Computed values

[r2SCAN on r2SCAN+rVV10 geometries] substrate-free ZrO2 film 5 cation layers thick, cut parallel to the (-111) plane of the monoclinic P21/c crystal, 1 H2O(ads) per side per cell, cell area 44 Å² (remark: not checked against measurements; sensitive to the arrangement of H): magnitude of the vacuum-level offset between the two faces = 0.00 eV
[LAK on r2SCAN geometries] amorphous InGaZnO4 quenched at 270 K/ps, O atom (bonded to 2 Ga and 1 Zn; 2.75 Å from the defect) at interstitial H (charge +1; as a hydroxyl; nearest metals Ga at 2.3 Å, Ga at 2.7 Å, Zn at 2.7 Å, In at 2.8 Å and Zn at 3.0 Å) (remark: such values missed their lab check; a learned potential made the glass): oxygen-17 quadrupolar coupling C_Q = 3.43 MHz
[r2SCAN+rVV10] hydrogenated amorphous silicon carbon nitride (SiCN:H) with 39 at.% H (model composition Si36N22C28H54), reaction Si-N + HBr → Si-Br + H-N of one molecule with one Si-N bond, at one 1.76 Å bond picked as typical, with the attacked Si bonded to 1 H, 1 N and 2 C, and the leaving N to 3 Si at angles of 106° and 117° to the bond, at the transition state (remark: the glass is a bond-switching model; the highest of 2 saddles): net atomic charge on the attacked Si (Bader) = 2.83 e, Bader charge on the leaving N atom = -2.23 e, atoms-in-molecules (AIM) net charge of the molecule's bromine = -0.33 e, Bader effective charge of the H atom that undergoes transfer = 0.26 e
[transition-state theory on r2SCAN+rVV10] Cu(111) (clean surface), reaction SiMe2(NMe2)2 → SiMe2(NMe2)* + NMe2* (SiMe2(NMe2)2 = bis(dimethylamino)dimethylsilane), supercell area 0.88 nm², p_gas = 10 Pa (remark: this method missed its lab check on sticking probabilities; a lower path may exist; crowded by its periodic images; the product can fall back, so it assumes a further step that takes 1 s; with estimated vibrations): lg(r_net / s⁻¹) per site, competing pathways excluded, T = 150 °C = -7.7, lg(r_net / s⁻¹) per site, competing pathways excluded, T = 250 °C = -9.1, lg(r_net / s⁻¹) per site, competing pathways excluded, T = 350 °C = -10.1, lg(r_net / s⁻¹) per site, competing pathways excluded, T = 450 °C = -10.7
[r2SCAN+rVV10] polar orthorhombic (Pca21) ZrO2 with Ce on 6.25% of the cation sites, (111) film at +1% biaxial strain, one quasi-random Zr30Ce2O64 cell, single domain, axis 1 the long one and 3 along the polarization as counted from fluorite (remark: not checked against measurements): piezoelectric tensor component e33 = -1.62 C m⁻², piezoelectric tensor component e31 = -1.97 C m⁻², piezoelectric tensor component e32 = -1.95 C m⁻², piezoelectric tensor component e15 = -0.28 C m⁻², piezoelectric tensor component e24 = 0.74 C m⁻²
[PBE0-D3(BJ)//ωB97X-D3(BJ)] H atom loss from gaseous GeH(NH2)2 to form Ge(NH2)2 (remark: not checked against measurements): BDE at 0 K = 1.21 eV
[LAK] Ca5Pd2 [No. 15], r²SCAN geometry, b < c < a setting: resistivity scaling figure of merit ρλ (constant-λ approximation, from orientation-averaged σ) = 25.9 ×10⁻¹⁶ Ω m²
[PBEsol on HSE06 geometries] model structure 2 for Si3N4 capped with SiO2, Si dangling bond (backed by three N) (charge -1; 2.3 Å into the amorphous Si3N4 from the interface; nearest its centre are Si at 0.0 Å, N at 1.9 Å and N at 1.9 Å) in a stack (remark: atoms' shifts narrowly missed their lab check; one small model of the interface): defect-induced Si 2p BE shift in the initial-state approximation (one atom, 0.0 Å from the defect center) = -1.79 eV, defect-induced ΔE_B(N 1s) (initial state, one atom 1.9 Å from the defect center, lower of 2 distinct values there) = -1.21 eV, change in N 1s binding energy on introducing the defect (initial-state model, single atom, higher in value of 2 kinds of site 1.9 Å from the defect centre) = -1.07 eV, defect-induced N 1s BE shift in the initial-state approximation (one atom, 2.0 Å from the defect center) = -1.18 eV, defect-induced Si 2p BE shift in the initial-state approximation (one atom, 3.0 Å from the defect center) = -0.70 eV, change in Si 2p binding energy on introducing the defect (initial-state model, 4-atom average at 3.1 Å from the defect centre) = -0.80 eV
[r2SCAN ΔSCF on r2SCAN+rVV10 geometries] H-terminated Si(100)-(2×1) (one H per dimer atom), surface Si atom (bonded to H and 3 Si; 1.3 Å below the adsorbate-free surface's top heavy atom) beside reacted NF3 (split into FN (on Si) and 2 × F (on Si)), surface concentration Γ = 0.85 nm⁻² (remark: other products may be lower): E_B(Si 2p3/2) (adsorbate-free surface E_vac = 0, calibrated to one experimental line) = 103.67 eV, Si 2p3/2 binding energy shift relative to the substrate peak = -0.18 eV, Si 2p3/2 CLS in the initial-state approximation, relative to the substrate peak = -0.44 eV, final-state relaxation term in BE(Si 2p3/2) − BE(substrate Si 2p3/2) = 0.26 eV
[CCSD(T)//PBE0-D3(BJ)] gas-phase reaction Ag(hfac)(PH3) → Ag(hfac) + PH3, hfac: hexafluoroacetylacetonato (remark: not checked against measurements): bond dissociation enthalpy at 298 K = 121.6 kJ/mol
[r2SCAN+rVV10] amorphous HfO2 with 6.7 OH per nm², reaction [C2H3O2]* + HfCp(NMe2)3 → NMe2* + [C2H3O2]Hf(C5H5)(NMe2)2* (HfCp(NMe2)3 = (cyclopentadienyl)tris(dimethylamido)hafnium) at a full inhibitor layer of acetic acid (bound by AcOH + OH* → C2H3O2* + H2O; 6.7 per nm²), less one molecule per cell,, 1.19 nm² cell (remark: one patch of a glass that a learned potential made): shorter forming-or-breaking Hf-O distance at the TS = 2.14 Å, TS Hf···O distance, longer reacting contact = 3.83 Å, shorter forming-or-breaking N-Hf distance at the TS = 2.35 Å, TS N···Hf distance, longer reacting contact = 2.99 Å
[r²SCAN] bcc W(110) / Mo-terminated A15 Mo3Si(001) junction, layers listed bottom to top, 20:6 commensurate supercell, up to 1.7% strain, close-packed directions misaligned by 10° between successive crystals (remark: an idealized interface; a lower structure may exist): interface interlayer spacing, W below, Mo3Si above = 0.25 Å, shortest W-Si distance between the lower W and the upper Mo3Si = 2.55 Å, shortest W-Mo distance between the lower W and the upper Mo3Si = 2.55 Å